Computed values

Zn in place of one Rh atom in the top plane of the stepped Rh(211) surface was studied in rev-vdW-DF2, where its Zn height above the topmost atoms of the clean surface equals 0.07 Å, its off-centre displacement of the zinc atom equals 0.07 Å, its minimum Zn–Rh interatomic distance equals 2.66 Å, its q_Bader(Zn) equals 0.32 e and its largest atomic displacement in the host lattice equals 0.04 Å.
Within rev-vdW-DF2, a bilayer of PtSSe (S-Pt-Se from the bottom) on H-MoTe2 in AbA BaC stacking (site letters run upward, cations lowercase and anions uppercase, layers constrained to equal in-plane lattice constants) (remark: not checked against measurements; sensitive to the choice of valence shells) is found to have a vertical distance between the nearest atomic planes of adjacent layers of 3.120 Å.
amorphous InGaZnO4 was studied in DFT-r2SCAN (remark: a learned potential made the glass), where its percentage of 2-coordinated O equals 0 %, its percentage of 3-coordinated O equals 48 %, its percentage of 4-coordinated O equals 51 % and its percentage of 5-coordinated O equals 1 %.
the reaction Ti(N(CH3)2)2N* → Ti(N(CH3)2)2* + N* on N/Ti-terminated TiN(100) was studied in optB88-vdW//rev-vdW-DF2 (remark: this method puts whole depositions too far uphill), where its ΔE of reaction with adsorbates at infinite separation equals 3.00 eV.
Within ωB97M-V//ωB97X-D3(BJ), the gas-phase ion-pair formation e⁻ + MeCN → CMe⁻ + N⁺ + e⁻ (parent molecule: acetonitrile) (remark: not checked against measurements) is found to have a thermochemical reaction threshold ΔE(0 K) of 23.28 eV.
MeCpH adsorbed on Si-terminated PtSi(011) (axes b < a < c) (MeCpH: 1-methylcyclopentadiene) was studied in rev-vdW-DF2, where its ΔZPVE on adsorption equals 0.07 eV, its q_ads (Bader) equals -1.05 e, its adsorption-induced work function shift Δφ for a surface area of 1.58 nm² per adsorbate equals -0.47 eV and its highest harmonic wavenumber of the adsorbate equals 3101 cm-1.
One Ar atom in B-doped silica glass with B/Si = 4/15 (simulated as Si30B8O72) (at one cell's bottleneck, in a ring of 7 Si, 3 B and 10 O atoms, centred 2.34 Å from the nearest atom of the undisturbed glass, closest contact Ar to B 2.71 Å, at the transition state) was studied in r²SCAN+rVV10 (remark: the glass is a bond-switching model), where its highest harmonic eigenfrequency of the guest with the glass immobilised equals 210 cm-1 and its guest harm. vib. freq. (2nd highest, glass fixed) equals 70 cm-1.
Within HISS, interstitial H near the interface of amorphous SiO2 on amorphous InGaZnO4 (model 2) (0.1 Å into the amorphous InGaZnO4 from interface 1, bonded to 1 O at charge +1, bonded to 1 In + 1 Zn at charge -1) (remark: one site in one model; one charge is only metastable; the glass itself may hold the carrier; the same calculation in HSE06 missed its lab check) is found to have an ε(+1/-1) − E_VBM, a-InGaZnO4 of 3.82 eV.
Magnesium on the beryllium site in wurtzite BeO (q = -2, w/o free-carrier scattering, directional avg.) was studied in PBEsol (partly with r²SCAN force constants) + T-matrix and Boltzmann transport (remark: the same calculation in r2SCAN missed its lab check on dopants that give free carriers; the defect's scattering is probably a little low), where its lattice thermal conductivity (LTC) with 1 × 10^17 defects/cm^3 at room temperature equals 369 W/m-K, its phononic thermal conductivity at room temperature with 1 × 10¹⁸ defects per cubic centimeter equals 356 W/m-K, its lattice thermal conductivity at room temperature for a defect concentration of 1 × 10¹⁹ cm⁻³ equals 269 W/m-K, its phonon thermal conductivity at room temperature and a defect density of 1 × 10²⁰ cm⁻³ equals 97.5 W/m-K and its k_L (300 K, defect conc. 1e21 cm⁻³) equals 23.0 W/m-K.
The reaction O-H* + SiMe2(tBu)(NMe2) → O-SiMe2(tBu)* + HNMe2 (SiMe2(tBu)(NMe2) = (tert-butyl)(dimethylamino)dimethylsilane) on amorphous HfO2 surface bearing 6.7 OH groups per nm² (surface cell area 1.19 nm², p = 10 Pa) was studied in transition-state theory on ωB97M-V//r²SCAN+rVV10 (remark: r2SCAN+rVV10 missed its lab check on sticking probabilities; one patch of a glass that a learned potential made), where its Arrhenius activation energy for reaction from the adsorbed state (250 °C) equals 1.38 eV, its log k (base 10, k in s⁻¹) for the surface reaction from the adsorbed state at 250 °C equals -2.3, its log k_b (base 10, backward reaction, s⁻¹) at 250 °C equals -4.7 and its log10 of the reaction probability per impingement at T = 250 °C equals -10.9.
A Si atom (bonded to 2 O at 1.60 to 1.61 Å and 2 N at 1.69 to 1.73 Å; 0.8 Å into the amorphous SiO2 from the interface) in a stack of nitrogen-containing SiO2 on the (110) surface of silicon was studied in DFT-HSE06 (remark: one small model of the interface), where its ground-state intrinsic atomic orbital (IAO) charge on the silicon atom equals 1.67 e.
Within ωB97M-V//ωB97X-D3(BJ), the gas-phase dissociation AlEt2Cl⁻ → AlEt2⁻ + Cl (remark: not checked against measurements) is found to have a dissociation energy at 0 K of 4.62 eV.
the first intermediate in the aqueous cleavage of the Si-O bond of SiF3-OB(OH)3⁻ (a cluster model of borosilicate glass) by HF2⁻ (3 further explicit waters, etchant at 1 mol/L, associative path; at this point: adduct) was studied in ωB97M-V/SMD//B3LYP-D4 (remark: continuum solvation is poor at so high a charge), where its Wiberg index of the scissile Si–O bond to the leaving group equals 0.74, its IAO atomic charge at the Si centre equals 2.03 e and its net atomic charge of the leaving O from IAO population analysis equals -0.91 e.
wurtzite BN, 180° domain wall, (10-10) wall plane (zigzag 180° wall with IDB* atomic structure, +4% biaxial strain ⊥ P_s) was studied in r²SCAN+rVV10, where its mean B bond length inside a domain equals 1.603 Å, its B mean bond length (domain wall) equals 1.597 Å and its ⟨d(B)⟩, saddle point of wall motion equals 1.587 Å.
Ni2YSi2 (I4/mmm, No. 139) (r2SCAN lattice parameters and atomic positions) was studied in HSE06 + Boltzmann transport with a constant relaxation time (remark: the same calculation in r2SCAN missed its lab check on Hall coefficients for a constant mean free path; the mean Hall coefficient's sign depends on the scattering that is assumed), where its weak-field ordinary Hall coefficient at 295 K with the magnetic field along the a axis equals 1.38 ×10⁻¹⁰ m³/C, its low-field ordinary R_H (295 K, H ∥ c) equals -1.19 ×10⁻¹⁰ m³/C and its orientation-averaged normal Hall coefficient at 295 K (low field, negative for n-type conduction) equals 0.522 ×10⁻¹⁰ m³/C.
A surface W atom (bonded to 10 W, and to C and O of the adsorbate; 0.1 Å above the adsorbate-free surface's top heavy atom; one of 3 alike) beside the adsorbed product of the step Ru(dmbd)(CO)3 → Ru(dmbd)(CO)2* + CO* (dmbd = 2,3-dimethylbutadiene) on W(110) (clean surface) (adsorbate coverage of 0.88 per nm²) was studied in r²SCAN+rVV10 (remark: the product may have lower forms), where its shortest W–W bond length equals 2.72 Å, its d_max(W–W) equals 3.14 Å, its surface–adsorbate W–C bond length equals 2.22 Å and its surface–adsorbate W–O bond length equals 2.27 Å.
Within ωB97M-V//ωB97X-D3(BJ), the gas-phase dissociative ionization e⁻ + ZnMe(OSiMe3) → ZnMe + OSiMe3⁺ (rearranged) + 2 e⁻ (remark: not checked against measurements) is found to have a thermochemical reaction threshold ΔE(0 K) of 10.55 eV.
Within DD-r²SCAN, rhenium on the silicon site in beta-Si3N4 (P63/m, No. 176) (spin state with total moment 1 μB for defect charge +2 and 2 μB for defect charge +1) (remark: such values missed their lab check) is found to have a luminescence band width at 0 K for capture of an electron by the defect with charge +2 of 0.52 eV.
Within ωB97M-V//PBE0-D3(BJ), gaseous Cu(Me-amd) (Me-amd: N,N'-dimethylacetamidinate) is found to have a ground-state spin multiplicity of 1.
Within DFT-PBEsol, wurtzite AlN with 33.3% Sc on the cation sublattice ((0001) growth plane, -2% biaxial strain, disorder represented by a single quasi-random Al32Sc16N48 supercell) (remark: the same calculation in r2SCAN+rVV10 missed its lab check) is found to have an optical dielectric constant normal to the c-axis of 5.38 and an ε_∞ parallel to c of 5.64.
Within DFT-PBEsol, half-Heusler SnAuMg (F-43m, No. 216) (r2SCAN lattice parameters and atomic positions) is found to have a product of bulk resistivity and electron mean free path, ρ₀λ, for constant mean free path of 12.1 ×10⁻¹⁶ Ω m².
CH3NCH2 adsorbed on Mo(111) was studied in RPBE//rev-vdW-DF2 (remark: the same calculation in rev-vdW-DF2 missed its lab check), where its adsorbate binding energy (negative = attractive) equals -1.31 eV and its formation energy relative to CH4(g), NH3(g) and H2(g) equals 2.01 eV.
Within DFT-r2SCAN, an O atom (bonded to 4 Ga at 1.97 to 2.15 Å) in amorphous oxide of Ga and Zn in the atomic ratio 5:1 (pristine, quenched model 1) (remark: such values missed their lab check; a learned potential made the glass) is found to have a ¹⁷O C_Q of -1.03 MHz and an EFG asymmetry parameter η of 0.36.
one adsorbed C atom on an Ti(0001) substrate was studied in r²SCAN+rVV10 (remark: not checked against measurements; the adatom is metastable, as it's lower once it enters or rearranges the surface), where its E_ads (vs. isolated atom, negative = bound) equals -8.115 eV.